compound & case & functional & remark & result \\
\hline
beta-gallium oxide & cadmium replacing gallium, at the Ga site with 6 O neighbors (average distance 2.00 Å), spin moment 2 μB in the +1 charge state and 1 μB in the 0 charge state & HISS & such values missed their lab check & vertical emission energy for radiative capture of an electron by the defect in charge state +1 2.86 eV; vertical photoionization energy for electron emission from charge state 0 5.29 eV \\
amorphous phase of GeSe & reaction Ge-Se + H2 → Ge-H + H-Se of one molecule with one Ge-Se bond, avg. over 3 typical bond sites & r²SCAN on r²SCAN+rVV10 geometries & barely checked against measurements; a learned potential made the glass; probably about 0.2 eV too low, to judge by coupled cluster on molecules; many such bonds gave no path; at some sites the attacked bond doesn't fully break & activation energy relative to the molecule's lowest-energy state next to the bond 1.57 eV \\
amorphous In-Zn mixed oxide with a molar In-to-Zn ratio of 1:5 & metal atom (of those within 4 Å) whose 1s level changes most at interstitial H (charge +1) & HSE06 ΔSCF on r²SCAN geometries & not checked against measurements; a learned potential made the glass; without the cell's charged background, about 0.2 eV higher per unit of positive charge; some sites include a lasting rearrangement of the glass & Zn 2p ⟨ΔEb⟩ over 25 Zn sites (zero at the mean Zn binding energy of the film without defects) 0.20 eV; Zn 2p XPS binding-energy shift from the element's average in the defect-free film (lowest of 25 sites occupied by Zn) -0.38 eV; highest Zn 2p core-level shift among 25 Zn sites, relative to the mean Zn 2p binding energy of the defect-free film 0.92 eV; Zn 2p BE shift vs. the defect-free film's Zn mean (average of the 3 sites with 3 O as bonded neighbors) 0.64 eV; Zn 2p BE shift vs. the defect-free film's Zn mean (average of the 21 sites with 4 O as bonded neighbors) 0.15 eV \\
the reaction Sc(cyclo[C(CH2)CHCHCHCH])(MeCp)2* → Sc(MeCp)2* + cyclo[C(CH2)CHCHCHCH]* on Sc/Si-terminated ScSi(010) (axes c < a < b) & - & r²SCAN+rVV10//rev-vdW-DF2 & the same calculation in rev-vdW-DF2 missed its lab check; an adsorbate's ring lies on the surface, and has nearly left its metal & ETS − EIS, with the adsorbed reactant as initial state 0.58 eV \\
electron-attachment-induced fragmentation of an isolated Fe(OAc)3 molecule into isomerized Fe(OAc)2⁻ and OAc & - & PBE0-D3(BJ)//ωB97X-D3(BJ) & not checked against measurements & 0 K thermochemical threshold energy 1.97 eV \\
amorphous Ga-Zn mixed oxide with a molar Ga-to-Zn ratio of 1:5 & O atom (neighbours Ga at 1.82 Å (which has 4 O), Zn at 1.97 Å (4 O), Zn at 2.04 Å (4 O), Zn at 2.07 Å (4 O)), pristine, quenched model 5, 1 eV broadening, energies calibrated against the measured ZnO peak & LAK with a full core hole on r²SCAN geometries & not checked against measurements; a learned potential made the glass & cross-section at the top of the only O K-edge NEXAFS peak 1.18 Mb \\
m-zirconia & pair made of chlorine replacing oxygen and an oxygen interstitial, charge -2, spin 1/2, on the O site with 3 Zr at a mean 2.09 Å, about C1 symmetry, nucleus: O with 4 Zr at 2.12 to 2.28 Å, 2.12 Å from the atom with the most spin & r²SCAN on HSE06 geometries & in a test radical the isotropic part was over 25% off the all-electron value & ¹⁷O isotropic hyperfine coupling constant -2.96 MHz; ¹⁷O dipolar hyperfine coupling T (A∥ = a_iso + 2T) -5.85 MHz \\
(101) surface of α-cristobalite SiO2 with 4.9 Q³ silanols/nm² & band of the torsion of OH bonded to B (mixed with the bend of OH bonded to Hf and Si; one mode per cell) at the reacting site after the step B-O-H* + Hf(NMe2)4 → B-O-Hf(NMe2)3* + HNMe2 (earlier: BCl3 binds at O-H and loses Cl as HCl, then H2O replaces the grafted group's Cl with OH, releasing HCl (twice)), 1.6 nm² surface cell & r²SCAN+rVV10 & the product may have lower forms; less sure, as it couples to atoms that were held & relative contribution of the named vibration to the band 51 % \\